Computed values

RuNbSi in Pnma
functional: r2SCAN meta-GGA
colour CIELAB (L*): 79
colour CIELAB (a*): -1
colour CIELAB (b*): 3
colour CIELAB (C*): 3

MnMgF5 in P21/c
functional: r2SCAN+U
mean Bader basin volume (Mg): 4.7 Å³
mean Bader basin volume (Mn): 7.8 Å³
mean Bader basin volume (F): 14.5 Å³